Calculated properties

TiBr2 (space group P-3m1)
functional: BEEF-vdW
spin moment of Ti: 1.52 μB

TiCoSn (space group #216)
functional: LAK
spin moment of Ti: 0.55 μB
spin moment of Co: 1.68 μB

B2 TiCo (space group #221)
functional: HSE06+D3
spin moment of Ti: 0.47 μB
spin moment of Co: 1.70 μB